compound	space group	theory	shortest Zr–neighbor distance in the first coordination shell [Å]	maximum first-shell bond length around zirconium [Å]
Hf5Zr2C7	C2/m	DFT (PBEsol)	2.322	2.330
HfZr2TiSi4	Pm	r2SCAN meta-GGA	2.689	2.952
BaZrFe4P4	C2/m	DFT (PBE)	2.992	3.138
Zr<sub>7</sub>HfN<sub>8</sub>	C2/m	DFT (PBEsol)	2.271	2.301